formula  space group  case  functional  remark  result
NiAs-type IrSn  P6₃/mmc  +1.5% isotropic strain within the (112̄0) plane  BEEF-vdW  -  density of states within about 0.2 eV of the Fermi energy 0.408 states/eV per atom; Fermi velocity averaged over the Fermi surface 7.415 10⁵ m/s; E(ε) − E(0) 5.544 meV atom⁻¹; avg. in-plane stress (+ = tension) 2.756 GPa
ZrCu2Sn  P63/mmc  -  PET-OMat-S (machine-learned potential)  without LO-TO splitting  highest optical phonon frequency at Γ 204 cm^-1
CaTiAs2O8  C2/m  -  HSE06  -  calculated Eg 3.9 eV
ZrCoPtAl  F-43m  -  BLYP  -  average volume per atom 16 A^3/atom
GdAu₆Si₂  P4/mmm  -  HSE06  -  average volume per atom 18 A^3/atom
SnWS₂Se₂  P3̄m1  -  RPA@r2SCAN  doubtful: it includes the strain energy of another functional's geometry  formation energy per atom -0.4 eV atom⁻¹
NbRh₂Co  P4/mmm  -  HSE06  -  lowest zone-center optical phonon frequency (negative if imaginary) 154.6 cm^-1
TeO₂  C2/c  -  revTPSS  -  CBM effective mass 0.47 m0
Al₄N₂PAs  Cm  -  HSE06  -  density of states within about 0.2 eV of the Fermi energy 0.033 states/eV per atom
MgAu₄Sb₂  P4₂/mnm  -  PBEsol  -  average volume per atom 21 A^3/atom
CTe2  Pbcn  -0.8% biaxial strain in the (001) plane  rVV10  doubtful  CBM effective mass 0.56 m0
Ag₃VTe₄  P4̄3m  -  TASK  -  CBM effective mass 3.73 m0